compound	space group	system	theory	remark	result
Cr3WO12	Pm, #6	+3% biaxial strain in the (001) plane, other dimensions held	rVV10	-	mean nearest-neighbor separation 1.698 Å; d_min(W–first shell) 1.721 Å; largest W–ligand distance in the first coordination shell 1.944 Å
CoMo2MnGe2	P3m1, #156	-	GGA-PBEsol	-	mean nearest-neighbor separation 2.504 Å; lattice constant a 4.257 Å; unit cell dimension c 5.185 Å; average nearest-neighbor distance at the 14-coordinate Mo site 2.781 Å
B19 WIr	Pmma	+1.12% shear strain between [001] and [010]	r²SCAN	-	mean nearest-neighbor separation 2.723 Å; d_min(W–first shell) 2.723 Å; largest W–ligand distance in the first coordination shell 2.821 Å
PdPt2Fe	P4/mmm, #123	on the lattice of FePt2Co	GGA-PBEsol	-	mean nearest-neighbor separation 2.642 Å; average nearest-neighbor distance at the 12-coordinate Pd site 2.651 Å
AlPN2	P3m1, #156	on the lattice of AlBN2	PBE+D3(BJ)	-	mean nearest-neighbor separation 1.765 Å; average nearest-neighbor distance at the 3-coordinate P site 1.830 Å
Ir2Hf	Fd-3m, #227	on the lattice of HfCo2	GGA-PBEsol	-	mean nearest-neighbor separation 2.533 Å; average nearest-neighbor distance at the 6-coordinate Ir site 2.395 Å
wurtzite gallium antimonide	-	-1.5% uniaxial strain along [0001], other dimensions held	GGA-PBE	-	mean nearest-neighbor separation 2.674 Å; d_min(Ga–first shell) 2.674 Å; largest Ga–ligand distance in the first coordination shell 2.678 Å
LaSbAl2O6	R3, #146	on the lattice of LaSbRu2O6	GGA-PBE	-	mean nearest-neighbor separation 2.050 Å; average nearest-neighbor distance at the 6-coordinate Al site 2.009 Å
ZnCoTe2	R3m, #160	+3% uniaxial strain along [1-100], other dimensions held	GGA-PBEsol	-	mean nearest-neighbor separation 2.523 Å; d_min(Te–first shell) 2.491 Å; largest Te–ligand distance in the first coordination shell 2.651 Å
Cs2Mn3N2Se	P6/mmm	-	GGA-PBE	not the ground state; doubtful	mean nearest-neighbor separation 2.539 Å; unit cell dimension c 7.215 Å
CuScK2I6	Fm-3m, #225	on the lattice of K2YCuI6	GGA-PBEsol	-	mean nearest-neighbor separation 3.111 Å; average nearest-neighbor distance at the 6-coordinate Sc site 2.904 Å
cubic calcium hafnate	-	-	GGA-PBE	doubtful	mean nearest-neighbor separation 2.220 Å; lattice constant a 4.101 Å; average nearest-neighbor distance at the 6-coordinate Hf site 2.051 Å
GaInO3	Cm, #8	+3% biaxial strain in the (100) plane, other dimensions held	GGA-PBE	-	mean nearest-neighbor separation 2.011 Å; d_min(Ga–first shell) 1.931 Å; largest Ga–ligand distance in the first coordination shell 2.205 Å
K3TaBi2O9	P4/mmm	on the lattice of K3TaNb2O9	r²SCAN	-	mean nearest-neighbor separation 2.146 Å; average nearest-neighbor distance at the 6-coordinate Bi site 2.011 Å
Sc2LuN3	Immm, #71	+2.4% uniaxial strain along [001], other dimensions held	GGA-PBE	-	mean nearest-neighbor separation 2.289 Å; d_min(N–first shell) 2.279 Å; largest N–ligand distance in the first coordination shell 2.368 Å
RhRu7	Amm2, #38	+3.6% shear strain between [001] and [100]	r²SCAN	-	mean nearest-neighbor separation 2.631 Å; d_min(Rh–first shell) 2.659 Å; largest Rh–ligand distance in the first coordination shell 2.766 Å
stannite copper manganese tin selenide	I-42m, #121	on the lattice of Cu2HgSnSe4	GGA-PBEsol	-	mean nearest-neighbor separation 2.471 Å; average nearest-neighbor distance at the 4-coordinate Mn site 2.527 Å
NbTaN2	C2/m, #12	+4.5% shear strain between [001] and [010]	r²SCAN	-	mean nearest-neighbor separation 2.128 Å; d_min(Nb–first shell) 2.165 Å; largest Nb–ligand distance in the first coordination shell 2.373 Å
NbS2	-	sheet, +2% biaxial strain in its plane	GGA-PBEsol	-	mean nearest-neighbor separation 2.477 Å; thickness between the outermost atoms 3.071 Å; d_min(Nb–first shell) 2.477 Å; largest Nb–ligand distance in the first coordination shell 2.477 Å
Ga4TeSeS2	P3m1, #156	-3% biaxial strain in the (0001) plane, other dimensions held	PBE+D3(BJ)	-	mean nearest-neighbor separation 2.422 Å; d_min(Te–first shell) 2.578 Å; largest Te–ligand distance in the first coordination shell 2.578 Å
Ru2CoCu	Pmmm	+3% biaxial strain in the (001) plane, other dimensions held	GGA-PBEsol	doubtful	mean nearest-neighbor separation 2.536 Å; d_min(Co–first shell) 2.566 Å; largest Co–ligand distance in the first coordination shell 2.642 Å
WSnLi6S8	P-42m, #111	on the lattice of Li6GeWS8	GGA-PBE	-	mean nearest-neighbor separation 2.371 Å; average nearest-neighbor distance at the 4-coordinate Sn site 2.407 Å
AlYLa2O6	P3m1, #156	on the lattice of La2YScO6	GGA-PBEsol	-	mean nearest-neighbor separation 2.196 Å; average nearest-neighbor distance at the 4-coordinate Al site 2.067 Å
AlB3N2As2	Pmm2, #25	on the lattice of AlB3N2P2	rev-vdW-DF2	-	mean nearest-neighbor separation 1.598 Å; mean first-shell distance ⟨R⟩ for the As site 1.927 Å